Q: What does RPBE give for Ga<sub>4</sub>In<sub>2</sub>PSbAs<sub>4</sub> [Pm] (remark: doubtful: it includes the strain energy of another functional's geometry)?
A: The mixing energy relative to In<sub>2</sub>Ga<sub>4</sub>PAs<sub>5</sub> and In<sub>2</sub>Ga<sub>4</sub>PSb<sub>5</sub> in the Pm structure is 11.57 meV atom⁻¹.